We ran r²SCAN on r²SCAN+rVV10 geometries on a surface Mo atom (bonded to 2 O and 10 Mo, and to C of the adsorbate; 1.0 Å below the adsorbate-free surface's top heavy atom) beside intact adsorbed tricarbonyl(1,3-cyclohexadiene)ruthenium on Mo(110), with half a layer of O in threefold hollows (2×1) (coverage 0.89 per nm²) (remark: at best metastable, as a reacted form is lower) and found that its Bader charge of Mo (ground state) is 0.73 e and its Bader charge of Mo (with the core hole, counting its charge) is 0.27 e.